r2SCAN gives Cr2BeSe4 [#227] a mean net atomic charge of Be from Bader analysis of 1.63 e, a mean net atomic charge of Cr from Bader analysis of 1.28 e and a mean net atomic charge of Se from Bader analysis of -1.05 e.